Calculated properties

* amorphous InGaZnO4, O atom (bonded to 3 In and 1 Zn; 2.72 Å from the defect) at an O vacancy holding two H (charge +2; as one H on metal and a hydroxyl; the missing O was bonded to 3 In and 1 Zn; nearest metals In at 2.0 Å, In at 2.3 Å, In at 2.4 Å, Zn at 2.4 Å and Zn at 3.0 Å): HSE06 on r2SCAN geometries (remark: such values missed their lab check; a learned potential made the glass) ¹⁷O quadrupole coupling C_Q (eQV_zz/h) 1.55 MHz